Ta$_5$Fe (110) in P4/mmm, tetragonal, slab thickness = 4.5 Å by DFT-r2SCAN (remark: doubtful: it includes the strain energy of another functional's geometry) -> surface energy 2.62 J/m2
rutile-type IrO$_2$, Y replacing Ir (Y$_\text{Ir}$), 1 out of 8 by rSCAN (remark: doubtful: it includes the strain energy of another functional's geometry) -> energy of substitution -5.79 eV
Fe$_5$Ga (100) in Cmmm, orthorhombic, slab thickness = 5.9 Å by DFT-r2SCAN -> average nearest-neighbor distance ⟨d$_{NN}$⟩ 2.479 angstrom, height difference between the highest and lowest nuclei in the film 4.161 angstrom, smallest interatomic separation 2.459 angstrom
Hf3ZrO8 in Pm, neutral Zr-on-Hf antisite (site 3 of 3), 48-atom cell by GW (G0W0@r²SCAN) -> calculated width of the largest electronic gap close to E$_F$ 4.601 eV, calculated ε(lowest unoccupied) − ε(highest occupied) 4.601 eV
Mg$_3$Pt$_7$ in C2/m, monoclinic by SevenNet-0 (machine-learned potential) -> formation energy -0.62 eV atom⁻¹
Mg$_{12}$RhIn$_3$ in P4/mmm, tetragonal, neutral H at an interstitial site (H$_\text{i}$), supercell of 32 atoms by OFR2 -> N(E) within ~0.4 eV of E$_F$ 0.418 states/eV per atom
LaNiGe$_3$ (100) in I4mm, tetragonal, slab thickness = 4.4 Å by DFT-r2SCAN -> N(E) within ~0.2 eV of E$_F$ 0.499 states/eV per atom
CrRu$_3$ in P$\bar{6}$m2, hexagonal by vdW-DF-cx -> N(E) within ~0.2 eV of E$_F$ 0.988 states/eV per atom, mean Fermi velocity ⟨v$_F$⟩ 4.339 10⁵ m/s
La$_5$Ag$_4$Al in P4/mmm, tetragonal by DFT-PBEsol -> formation energy -0.25 eV atom⁻¹
zinc-blende BeS, Sb replacing Be (Sb$_\text{Be}$), 1 out of 16 by WC -> net spin magnetization integrated over the cell 0.998 μB, largest atomic spin magnetic moment 0.208 μB
BaScAs in P4/nmm, tetragonal, Pb replacing As (Pb$_\text{As}$), 1 out of 8 by DFT-r2SCAN -> lattice parameter along the a axis 4.408 angstrom, unit-cell edge length c 10.68 angstrom, doped-site bond distance d$_{avg}$, averaged over the 4 nearest neighbours 2.993 angstrom, ΔV$_{atom}$/V$_{atom}$ 2.103 %
Ba$_2$Pb$_2$Hf$_3$ZrO$_{12}$ in P$\bar{4}$m2, tetragonal by DFT-PBEsol -> frequency of the highest optical mode at Γ in the computed cell 825.8 cm-1
Ru$_2$Co$_2$CuAl$_5$ in P4/mmm, tetragonal, neutral Ru on the Al site (Ru$_\text{Al}$) (next to 6 Al, 4 Cu and 4 Ru), 40-atom cell, chemical potentials of the pure elements by DFT-r2SCAN -> defect formation energy 2.09 eV
PtNi$_3$Zn$_4$ in Pmmm, orthorhombic, neutral Ni vacancy (V$_\text{Ni}$) (next to 2 Ni, 2 Pt and 8 Zn), supercell of 32 atoms by DFT-HSE06 (remark: doubtful: the average over energy may be far from the value at the Fermi level itself, and can even change the other way) -> N(E) within ~0.4 eV of E$_F$ 0.234 states/eV per atom
La$_2$Pt$_3$InGa$_4$ in C222, orthorhombic, Cd replacing Ga (Cd$_\text{Ga}$) (site 1 of 3), 1 out of 12 by PET-OMAD-S (machine-learned potential) (remark: doubtful: it relaxed to a cell whose proportions differ from the given one's by over 8%) -> energy of substitution 0.92 eV
RhNi2Te6 in P-31m, (10-10) surface, 11.6 Å film by PET-OMat-S (machine-learned potential) -> surface energy 0.60 J/m2
NbPtSi in Pnma, (001) surface, 3.7 Å film by DFT-HSE06 -> calculated electronic band gap 0.00 eV
CrGe2F6 in P-1 by DFT (LDA) -> calculated ε(lowest unoccupied) − ε(highest occupied) 0.473 eV
1T-ZrTe$_2$ in P$\bar{3}$m1, trigonal, Mo replacing Zr (Mo$_\text{Zr}$), 1 out of 9 by r²SCAN+rVV10 -> energy of substitution 3.03 eV
In2MnZr2Se6 in C2/m, (010) surface, 11.3 Å film by DFT-HSE06 -> calculated electronic band gap 1.06 eV
Mn$_8$Si in I4/mmm, tetragonal by SevenNet-l3i5 (machine-learned potential) -> bulk modulus B$_0$ 203 GPa
In$_7$P$_4$As$_3$ in R3m, rhombohedral by DFT-r2SCAN -> lattice parameter along the a axis 4.236 angstrom, unit-cell edge length c 72.67 angstrom
Sr$_2$CuSi$_2$O$_7$ in P$\bar{4}$2$_1$m, tetragonal, In replacing Cu (In$_\text{Cu}$), 1 out of 4 by PET-OMat-S (machine-learned potential) -> energy of substitution -2.26 eV
Mg$_2$SiO$_4$ (001) in Fddd, orthorhombic, slab thickness = 10.8 Å by rigid-ion Morse (force field) -> surface energy 1.40 J/m2
FeNi$_2$ (001) in Cmcm, orthorhombic, slab thickness = 8.7 Å by DFT-PBEsol -> surface energy 2.71 J/m2
Ag3Cu in P-6m2 by EAM (force field) -> elastic constant C$_{44}$ 29.51 GPa, Poisson's ratio (Hill) 0.360, isotropic aggregate V$_P$ 4.037 km s⁻¹, S-wave velocity of the polycrystalline material 1.887 km s⁻¹, Θ$_D$ (elastic) 251.9 K
BaMg$_2$O$_3$ (100) in Immm, orthorhombic, slab thickness = 7.1 Å by DFT (LDA) -> ionization potential (IP) 4.83 eV
Hf$_3$Si$_2$ (100) in P4/mbm, tetragonal, slab thickness = 7.0 Å by DFT-HSE06 (remark: doubtful: it includes the strain energy of another functional's geometry) -> surface energy 2.52 J/m2
Cs$_2$Rh$_2$Se$_3$S in Cm, monoclinic by DFT-r2SCAN -> mixing enthalpy with respect to R$\bar{3}$m CsRhSe$_2$ and R$\bar{3}$m CsRhS$_2$ 6.751 meV per atom
face-centered cubic Pd (111), slab thickness = 17.9 Å by DFT-r2SCAN -> average nearest-neighbor distance ⟨d$_{NN}$⟩ 2.760 angstrom, height difference between the highest and lowest nuclei in the film 15.78 angstrom, smallest interatomic separation 2.757 angstrom
LaPtInGa$_2$ in P4/nmm, tetragonal, neutral Pt vacancy (V$_\text{Pt}$), 30-atom cell, chemical potentials of the pure elements by DFT-r2SCAN -> defect formation energy 1.99 eV
Mg$_2$AgF$_5$ in Cmcm, orthorhombic, Cl replacing F (Cl$_\text{F}$) (site 3 of 3), 1 out of 30 by DFT-HSE06 -> energy of substitution 2.53 eV